Simulation summary

crystal; system; theory; remark; AIM atomic charge of the reacting Si at the TS geometry [e]; AIM atomic charge of the reacting F at the TS geometry [e]
OH-terminated SiO2(101) (α-cristobalite, single silanols, 4.9 OH nm⁻²); etch step (*O)3SiH + HF(g) → (*O)3SiF + H2(g) (HF replacing H), 1.63 nm² cell; r2SCAN+rVV10; charges from the smooth valence density; 3.20; -0.78